YMoO3 [Pnma] by Meep, on r2SCAN+U with the gap of HSE06 → wire-grid extinction ratio (ER) at λ = 193 nm 40.3 dB, wire-grid transmittance T at λ = 193 nm 18 %
GdMnO3 [Pnma] by Meep, on r2SCAN with the gap of HSE06 → wire-grid extinction ratio (ER) at λ = 193 nm 32.9 dB, wire-grid transmittance T at λ = 193 nm 26 %
perovskite SmCrO₃ by Meep, on r2SCAN+U with the gap of HSE06 → wire-grid extinction ratio (ER) at λ = 193 nm 21.5 dB, wire-grid transmittance T at λ = 193 nm 26 %
HfHg6 [P4/mmm] by Meep, on r2SCAN → wire-grid extinction ratio (ER) at λ = 193 nm 3.3 dB, wire-grid transmittance T at λ = 193 nm 20 %